{"compound": "Mg3InGaO6", "space_group": "No. 160", "method": "SevenNet-l3i5 (machine-learned potential)", "heat of formation [eV per atom]": -2.24}